DFT results

We ran DFT (r2SCAN) on the Co$_7$Ti$_5$ (10$\bar{1}$0) surface (P$\bar{3}$m1) (thickness t = 12.4 Å) (remark: doubtful) and found that its work function is 4.09 eV. We ran DFT (r2SCAN) on the (001) surface of HfNb6Mo2 (C2/m) (9.3 Å film) and found that its work function is 3.56 eV. We ran hybrid DFT (HSE06) on the MoPt$_2$ (100) surface (Immm) (thickness t = 5.5 Å) and found that its work function is 5.12 eV. We ran hybrid DFT (HSE06) on a (11$\bar{2}$0)-oriented film of CoCuSn$_4$ (around 9 Å thick, {110} surface in the parent cubic setting) and found that its work function is 4.32 eV.